Computed values

r2SCAN run on a-InZnO (In:Zn = 5:1), In atom (with a share of the trapped electrons; neighbours O at 2.09, 2.12, 2.18 and 2.25 Å; nearest metal In at 2.94 Å; 1.93 Å from the defect) at an O vacancy with one H 2.8 Å away (charge -1; as H on metal; the missing O was bonded to 3 In; the metals nearest to the vacant site are In at 1.5 Å, In at 1.9 Å, In at 2.3 Å, In at 2.8 Å and In at 3.4 Å) (remark: a learned potential made the glass; metals trap two of the electrons, and in HSE06 such forms are almost never as stable as charge +1) finished: defect-induced increase in the s-electron population of the atom's sphere = 0.06
r2SCAN run on amorphous indium gallium zinc oxide with an atomic ratio of In:Ga:Zn = 2:1:3, In atom (with a share of the trapped electrons; neighbours O at 2.12, 2.18 and 2.23 Å; nearest metal In at 3.05 Å; 3.04 Å from the defect) at an O vacancy holding one H (charge -1; as H on metal; the missing O was bonded to 2 In and 2 Zn; nearest metals Zn at 1.8 Å, Zn at 1.9 Å, In at 2.4 Å, In at 3.1 Å and Zn at 3.5 Å) (remark: a learned potential made the glass; the structure isn't a minimum in HSE06; it may ionize in a larger cell; metals trap two of the electrons, and in HSE06 such forms are almost never as stable as charge +1) finished: defect-induced increase in the s-electron population of the atom's sphere = 0.14
r2SCAN run on amorphous phase of InGaZnO4 (270 K/ps quench), In atom (with a share of the trapped electrons; neighbours O at 2.09, 2.16, 2.23 and 2.49 Å; nearest metal In at 2.75 Å; 3.03 Å from the defect) at interstitial H (charge -1; as a hydroxyl; nearest metals Zn at 2.3 Å, Zn at 2.4 Å, In at 3.0 Å, Ga at 3.0 Å and In at 3.0 Å) (remark: a learned potential made the glass; metals trap two of the electrons, and in HSE06 such forms are almost never as stable as charge +1) finished: defect-induced increase in the s-electron population of the atom's sphere = 0.08
r2SCAN run on amorphous indium gallium zinc oxide with an atomic ratio of In:Ga:Zn = 1:2:1, Zn atom (with a share of the trapped electrons; neighbours O at 2.06 and 2.06 Å; nearest metal Ga at 2.95 Å; 4.62 Å from the defect) at an O vacancy holding one H (charge -1; as H on metal; the missing O was bonded to 2 In, 1 Ga and 1 Zn; nearest metals Zn at 1.9 Å, In at 2.3 Å, In at 2.3 Å, Ga at 2.5 Å and In at 3.4 Å) (remark: a learned potential made the glass; it may ionize in a larger cell; metals trap two of the electrons, and in HSE06 such forms are almost never as stable as charge +1) finished: defect-induced increase in the s-electron population of the atom's sphere = 0.12
r2SCAN run on amorphous In-Ga-Zn oxide (In:Ga:Zn = 5:1:3), In atom (with a share of the trapped electrons; neighbours O at 2.18, 2.19, 2.28, 2.31 and 2.52 Å; nearest metal In at 2.91 Å; 1.89 Å from the defect) at an O vacancy with one H 2.5 Å away (charge -1; as H on metal; the missing O was bonded to 2 In, 1 Ga and 1 Zn; the metals nearest to the vacant site are In at 1.8 Å, In at 1.9 Å, In at 2.7 Å, In at 3.3 Å and Ga at 3.6 Å) (remark: a learned potential made the glass; it may ionize in a larger cell; metals trap two of the electrons, and in HSE06 such forms are almost never as stable as charge +1) finished: defect-induced increase in the s-electron population of the atom's sphere = 0.12
r2SCAN run on a-InZnO (In:Zn = 1:5), In atom (with a share of the trapped electrons; neighbours O at 2.14, 2.17, 2.22 and 2.37 Å; nearest metal Zn at 2.55 Å; 3.0 Å from the defect) at an O vacancy holding one H (charge -1; as H on metal; the missing O was bonded to 4 Zn; nearest metals Zn at 1.9 Å, Zn at 1.9 Å, Zn at 2.0 Å, Zn at 2.5 Å and In at 3.0 Å) (remark: a learned potential made the glass; it may ionize in a larger cell; metals trap two of the electrons, and in HSE06 such forms are almost never as stable as charge +1) finished: defect-induced increase in the s-electron population of the atom's sphere = 0.15
r2SCAN run on amorphous In-Ga oxide (In:Ga = 1:5), Ga atom (with a share of the trapped electrons; neighbours O at 1.89, 2.05 and 2.08 Å; H at 2.08 Å; nearest metal Ga at 2.77 Å; 1.44 Å from the defect) at an O vacancy holding one H (charge -1; as H on metal; the missing O was bonded to 4 Ga; nearest metals Ga at 1.4 Å, Ga at 1.8 Å, Ga at 2.3 Å, Ga at 2.5 Å and Ga at 3.3 Å) (remark: a learned potential made the glass; it may ionize in a larger cell; metals trap two of the electrons, and in HSE06 such forms are almost never as stable as charge +1) finished: defect-induced increase in the s-electron population of the atom's sphere = 0.16
r2SCAN run on a-GaZnO (Ga:Zn = 2:1), Ga atom (with a share of the trapped electrons; neighbours O at 1.89, 1.90 and 2.06 Å; nearest metal Ga at 2.43 Å; 1.8 Å from the defect) at an O vacancy (charge 0; the missing O was bonded to 3 Ga; nearest metals Ga at 1.3 Å, Ga at 1.8 Å, Ga at 2.9 Å, Zn at 3.4 Å and Ga at 3.5 Å) (remark: a learned potential made the glass; includes a lasting rearrangement of the glass) finished: defect-induced increase in the s-electron population of the atom's sphere = 0.12
r2SCAN run on a-GaZnO (Ga:Zn = 5:1), Ga atom (with a share of the trapped electrons; neighbours O at 1.83, 1.90 and 1.95 Å; nearest metal Ga at 2.43 Å; 3.82 Å from the defect) at interstitial H (charge -1; as a hydroxyl; nearest metals Ga at 2.4 Å, Ga at 2.5 Å, Ga at 2.8 Å, Ga at 3.0 Å and Ga at 3.2 Å) (remark: a learned potential made the glass; metals trap two of the electrons; includes a lasting rearrangement of the glass) finished: defect-induced increase in the s-electron population of the atom's sphere = 0.10
r2SCAN run on amorphous indium gallium zinc oxide with an atomic ratio of In:Ga:Zn = 1:3:2, Zn atom (with a share of the trapped electrons; neighbours O at 2.03, 2.10 and 2.16 Å; nearest metal Ga at 2.45 Å; 1.16 Å from the defect) at an O vacancy (charge 0; the missing O was bonded to 1 Ga and 3 Zn; nearest metals Zn at 1.2 Å, Ga at 1.4 Å, Zn at 3.0 Å, Zn at 3.2 Å and Ga at 3.2 Å) (remark: a learned potential made the glass; includes a lasting rearrangement of the glass) finished: defect-induced increase in the s-electron population of the atom's sphere = 0.14
r2SCAN run on amorphous Ga-Zn oxide (Ga:Zn = 1:1), Ga atom (with a share of the trapped electrons; neighbours O at 1.85, 1.86 and 1.94 Å; nearest metal Ga at 2.31 Å; 1.98 Å from the defect) at an O vacancy holding one H (charge -1; as H on metal; the missing O was bonded to 2 Ga and 1 Zn; nearest metals Ga at 1.4 Å, Ga at 2.0 Å, Zn at 2.0 Å, Ga at 3.3 Å and Ga at 3.5 Å) (remark: a learned potential made the glass; metals trap two of the electrons; includes a lasting rearrangement of the glass) finished: defect-induced increase in the s-electron population of the atom's sphere = 0.12
r2SCAN run on amorphous In-Ga-Zn oxide (In:Ga:Zn = 3:1:1), In atom (with a share of the trapped electrons; neighbours O at 2.07, 2.27, 2.30 and 2.46 Å; nearest metal Zn at 2.55 Å; 1.92 Å from the defect) at an O vacancy holding one H (charge -1; as H on metal; the missing O was bonded to 2 In and 2 Zn; nearest metals Zn at 1.7 Å, In at 1.9 Å, Zn at 2.2 Å, In at 2.4 Å and Zn at 3.3 Å) (remark: a learned potential made the glass; it may ionize in a larger cell; metals trap two of the electrons, and in HSE06 such forms are almost never as stable as charge +1) finished: defect-induced increase in the s-electron population of the atom's sphere = 0.20